{"formula": "CsKNa2Te2 (cesium potassium sodium telluride)", "sg": "No. 99", "case": "neutral K_i center, 24-atom cell, from the pure elements", "xc": "DFT-r2SCAN", "formation energy [eV]": 1.62}
{"formula": "MgCd2Zn2Se5 (magnesium cadmium zinc selenide)", "sg": "No. 160", "case": "neutral Se_i center, 40-atom cell, from the pure elements", "xc": "r²SCAN+D3(BJ)", "formation energy [eV]": 1.55}
{"formula": "ScZr4N (scandium zirconium nitride)", "sg": "No. 2", "case": "neutral Vac_N center, 36-atom cell, from the pure elements", "xc": "DFT-r2SCAN", "formation energy [eV]": 4.02}
{"formula": "S6TeZn7", "sg": "No. 160", "case": "neutral Vac_Zn center (site 6 of 7), 42-atom cell, from the pure elements", "xc": "DFT-PBEsol", "formation energy [eV]": 2.31}
{"formula": "dititanium trisulfide (Ti2S3)", "sg": "No. 163", "case": "neutral Vac_S center, 40-atom cell, Ti-rich", "xc": "DFT-HSE06", "remark": "doubtful: it includes the strain energy of another functional's geometry", "formation energy [eV]": 1.01}
{"formula": "La2Ir", "sg": "P-3m1", "case": "neutral H interstitial, 27-atom cell, La-rich", "xc": "r²SCAN+D3(BJ)", "formation energy [eV]": -0.82}
{"formula": "intermetallic WMo7", "sg": "No. 166", "case": "neutral Vac_Mo center (site 2 of 3), 32-atom cell, Mo-rich", "xc": "r²SCAN+SOC", "remark": "doubtful: it includes the strain energy of another functional's geometry", "formation energy [eV]": 3.15}
{"formula": "intermetallic Pd3Au2In2", "sg": "No. 166", "case": "neutral Vac_Pd center (14-fold site), 28-atom cell, from the pure elements", "xc": "DFT-PBEsol", "formation energy [eV]": 1.21}
{"formula": "Y2Pt6P (yttrium platinum phosphide)", "sg": "No. 12", "case": "neutral Pt_i center, 36-atom cell, from the pure elements", "xc": "SG4", "remark": "doubtful: it includes the strain energy of another functional's geometry", "formation energy [eV]": 2.12}
{"formula": "InAl3N4 (indium aluminum nitride)", "sg": "No. 38", "case": "neutral Vac_Al center (site 1 of 2), 32-atom cell, from the pure elements", "xc": "DFT-PBEsol", "remark": "doubtful", "formation energy [eV]": 9.13}
{"formula": "Mo2VO6 (molybdenum vanadium oxide)", "sg": "No. 136", "case": "neutral Va_O center (site 1 of 2), 36-atom cell, from the pure elements", "xc": "DFT-PBEsol", "remark": "doubtful", "formation energy [eV]": 5.14}
{"formula": "Pb3CdSn2Te6 (lead cadmium tin telluride)", "sg": "No. 6", "case": "neutral Vac_Te center (next to 3 Pb and 3 Sn), 24-atom cell, from the pure elements", "xc": "DFT-HSE06", "remark": "doubtful: it includes the strain energy of another functional's geometry", "formation energy [eV]": 1.95}